DFT results

According to GGA-PBEsol, Al3AsSb2 [P3m1, trigonal] (under uniaxial strain of +1.5% in the [0001] direction) has a mean electron mass of 0.09 m_e. At the GGA-PBEsol level, RuIrPtCu [P3m1] shows a resistivity times mean free path, ρλ (mean over directions) of 6.045 10⁻¹⁶ Ω m², a resistivity times mean free path, ρλ (in the basal plane) of 5.249 10⁻¹⁶ Ω m², a resistivity times mean free path, ρλ (along c) of 8.677 10⁻¹⁶ Ω m², a Poisson's ratio (Hill average) of 0.325, a longitudinal speed of sound in a polycrystal of 5.038 km/s and a transverse speed of sound in a polycrystal of 2.563 km/s.